DFT results

compound & space group & functional & result \\
\hline
C$_{2}$H$_{4}$ClF$_{6}$OSb & No. 14 & r2SCAN+rVV10 & Bader volume averaged over Sb sites 8.2 Å3; Bader volume averaged over H sites 5.1 Å3; Bader volume averaged over C sites 7.8 Å3; Bader volume averaged over O sites 13.6 Å3; Bader volume averaged over Cl sites 27.8 Å3; Bader volume averaged over F sites 16.2 Å3 \\
Ca$_{2}$InAlO$_{5}$ & No. 36 & DFT (r2SCAN) & Bader volume averaged over Ca sites 11.6 Å3; Bader volume averaged over In sites 11.6 Å3; Bader volume averaged over Al sites 3.4 Å3; Bader volume averaged over O sites 14.1 Å3 \\
Ti$_{3}$Co$_{4}$In & No. 166 & DFT (r2SCAN) & Bader volume averaged over Ti sites 9.8 Å3; Bader volume averaged over Co sites 15.7 Å3; Bader volume averaged over In sites 16.9 Å3 \\
In$_{11}$Se$_{16}$ & No. 115 & r2SCAN+rVV10 & Bader volume averaged over In sites 18.5 Å3; Bader volume averaged over Se sites 32.7 Å3 \\
YMn6Ga6 & Imm2 & DFT (r2SCAN) & Bader volume averaged over Y sites 15.3 Å3; Bader volume averaged over Mn sites 13.7 Å3; Bader volume averaged over Ga sites 17.8 Å3 \\
Ni2NbSn & Fm-3m & DFT (r2SCAN) & Bader volume averaged over Ni sites 13.2 Å3; Bader volume averaged over Nb sites 14.1 Å3; Bader volume averaged over Sn sites 17.6 Å3 \\
MnRh$_{4}$Ga$_{3}$ & No. 47 & DFT (r2SCAN) & Bader volume averaged over Mn sites 10.1 Å3; Bader volume averaged over Rh sites 16.5 Å3; Bader volume averaged over Ga sites 10.9 Å3 \\
NiIr$_{2}$Zn$_{5}$ & No. 139 & DFT (r2SCAN) & Bader volume averaged over Ni sites 12.5 Å3; Bader volume averaged over Ir sites 18.8 Å3; Bader volume averaged over Zn sites 11.0 Å3 \\
Ba13Y6F43 & R3 & DFT (r2SCAN) & Bader volume averaged over Ba sites 23.9 Å3; Bader volume averaged over Y sites 11.9 Å3; Bader volume averaged over F sites 14.7 Å3 \\
Ti$_{2}$IrPdGa$_{2}$ & No. 187 & DFT (r2SCAN) & Bader volume averaged over Ti sites 10.4 Å3; Bader volume averaged over Ir sites 22.3 Å3; Bader volume averaged over Pd sites 19.5 Å3; Bader volume averaged over Ga sites 13.6 Å3 \\
C$_{2}$H$_{5}$KN$_{3}$O$_{4}$PS & No. 2 & r2SCAN+rVV10 & Bader volume averaged over S sites 37.3 Å3 \\
NaYCl$_{4}$ & No. 13 & r2SCAN+rVV10 & Bader volume averaged over Na sites 9.2 Å3; Bader volume averaged over Y sites 14.1 Å3; Bader volume averaged over Cl sites 33.9 Å3 \\
Ni5AuZn6 & Cmmm & DFT (r2SCAN) & Bader volume averaged over Ni sites 12.2 Å3; Bader volume averaged over Au sites 18.6 Å3; Bader volume averaged over Zn sites 11.2 Å3 \\
CoNiP & P4/nmm & DFT (r2SCAN) & Bader volume averaged over Co sites 10.1 Å3; Bader volume averaged over Ni sites 9.2 Å3; Bader volume averaged over P sites 12.8 Å3 \\
Sr5AgGa2 & I4/mcm & DFT (r2SCAN) & Bader volume averaged over Sr sites 26.4 Å3; Bader volume averaged over Ag sites 60.7 Å3; Bader volume averaged over Ga sites 44.7 Å3 \\
CuRuO(AsO$_{4}$) & No. 2 & DFT (r2SCAN) & Bader volume averaged over Cu sites 10.4 Å3; Bader volume averaged over Ru sites 11.5 Å3; Bader volume averaged over As sites 7.6 Å3; Bader volume averaged over O sites 11.9 Å3 \\
Pb4SnSe5 & R-3m & r2SCAN+rVV10 & Bader volume averaged over Pb sites 25.7 Å3; Bader volume averaged over Sn sites 23.8 Å3; Bader volume averaged over Se sites 31.8 Å3 \\
BaSrAuSb & No. 216 & r2SCAN+rVV10 & Bader volume averaged over Ba sites 27.1 Å3; Bader volume averaged over Sr sites 20.8 Å3; Bader volume averaged over Au sites 36.4 Å3; Bader volume averaged over Sb sites 45.1 Å3 \\
Zn$_{2}$In$_{3}$Ga$_{4}$ & No. 12 & DFT (r2SCAN) & Bader volume averaged over Zn sites 17.9 Å3; Bader volume averaged over In sites 23.2 Å3; Bader volume averaged over Ga sites 20.0 Å3 \\
GdN & No. 225 & DFT (r2SCAN) & Bader volume averaged over Gd sites 15.2 Å3; Bader volume averaged over N sites 15.6 Å3 \\
Sr$_{2}$MnReO$_{6}$ & No. 14 & r2SCAN+U & Bader volume averaged over Sr sites 15.9 Å3; Bader volume averaged over Mn sites 9.2 Å3; Bader volume averaged over Re sites 9.2 Å3; Bader volume averaged over O sites 12.9 Å3 \\
Tl$_{3}$WO$_{7}$ & No. 63 & DFT (r2SCAN) & Bader volume averaged over Tl sites 17.5 Å3; Bader volume averaged over W sites 8.6 Å3; Bader volume averaged over O sites 13.1 Å3 \\
Cs$_{2}$LiPaSe$_{4}$ & No. 10 & r2SCAN+rVV10 & Bader volume averaged over Cs sites 36.7 Å3; Bader volume averaged over Li sites 4.3 Å3; Bader volume averaged over Pa sites 20.4 Å3; Bader volume averaged over Se sites 38.1 Å3 \\
C$_{12}$H$_{20}$OS$_{4}$ & No. 2 & r2SCAN+rVV10 & Bader volume averaged over C sites 8.6 Å3; Bader volume averaged over H sites 6.3 Å3; Bader volume averaged over O sites 17.8 Å3; Bader volume averaged over S sites 23.2 Å3 \\
Co$_{3}$B & No. 82 & DFT (r2SCAN) & Bader volume averaged over Co sites 9.7 Å3; Bader volume averaged over B sites 7.7 Å3 \\
HfMn$_{4}$B$_{2}$ & No. 65 & DFT (r2SCAN) & Bader volume averaged over Hf sites 12.3 Å3; Bader volume averaged over Mn sites 11.5 Å3; Bader volume averaged over B sites 10.9 Å3 \\
Ra$_{2}$CeO$_{4}$ & No. 55 & DFT (r2SCAN) & Bader volume averaged over Ra sites 27.7 Å3; Bader volume averaged over Ce sites 16.8 Å3; Bader volume averaged over O sites 16.5 Å3 \\
ThSi2-type YSi2 & I41/amd & DFT (r2SCAN) & Bader volume averaged over Y sites 15.6 Å3; Bader volume averaged over Si sites 20.9 Å3 \\
LaGa$_{2}$Sn$_{2}$ & No. 63 & DFT (r2SCAN) & Bader volume averaged over La sites 23.2 Å3; Bader volume averaged over Ga sites 18.8 Å3; Bader volume averaged over Sn sites 30.3 Å3 \\
C$_{26}$H$_{28}$CoN$_{6}$O$_{8}$ & No. 2 & r2SCAN+rVV10 & Bader volume averaged over N sites 16.5 Å3; Bader volume averaged over H sites 4.5 Å3; Bader volume averaged over Co sites 9.1 Å3; Bader volume averaged over C sites 10.2 Å3; Bader volume averaged over O sites 17.1 Å3 \\
Mg$_{4}$RuIrGe$_{2}$ & No. 187 & DFT (r2SCAN) & Bader volume averaged over Mg sites 6.5 Å3; Bader volume averaged over Ru sites 34.2 Å3; Bader volume averaged over Ir sites 35.5 Å3; Bader volume averaged over Ge sites 21.7 Å3 \\
LaCu$_{8}$Zn$_{4}$ & No. 139 & DFT (r2SCAN) & Bader volume averaged over La sites 20.6 Å3; Bader volume averaged over Cu sites 13.9 Å3; Bader volume averaged over Zn sites 13.1 Å3 \\